Simulation summary

With optPBE-vdW, we obtain for PdGeS (space group #29) ((010) in-plane biaxial strain of -0.75%) an absorption edge at α = 10 μm⁻¹ of 0.786 eV, a reflectivity at 589 nm of 55.54 %, a refractive index at a wavelength of 589 nm of 4.492, a k (589 nm) of 3.202, a refractive index at a wavelength of 193 nm of 1.363 and a k (193 nm) of 1.615.